We ran LAK on orthorhombic CaO₆Pb₂Pt (space group Cmmm, #65) (remark: doubtful: the average over energy may be far from the value at the Fermi level itself, and can even change the other way) and found that its density of electronic states g(E) within roughly 0.2 eV on either side of the Fermi level is 0.188 states/eV per atom.
When rhombohedral BaGaPdSr (space group R3m, #160) (at 6 GPa) is calculated with DFT-LDA, the density of electronic states g(E) within roughly 0.2 eV on either side of the Fermi level is 0.732 states/eV per atom and the average electron speed at the Fermi level is 3.398 10⁵ m/s.
We ran DFT (PBEsol) on orthorhombic CMo₂Si (space group Imm2, #44) (remark: doubtful: the cells may differ in a second way, such as a distortion that only some of them made, so their differences needn't come from the stated change) and found that its density of electronic states g(E) within roughly 0.2 eV on either side of the Fermi level is 0.535 states/eV per atom, its average electron speed at the Fermi level is 3.935 10⁵ m/s, its Drude ħω_p (rms average over x, y and z) is 4.564 eV and its direction-averaged resistivity scaling figure of merit (ρ_0λ) is 10.61 10⁻¹⁶ Ω m².
When monoclinic Si₄TaV (space group Cm, #8) (on the lattice of TaNbSi4) is calculated with rMS-RPBEl, the density of electronic states g(E) within roughly 0.2 eV on either side of the Fermi level is 0.609 states/eV per atom.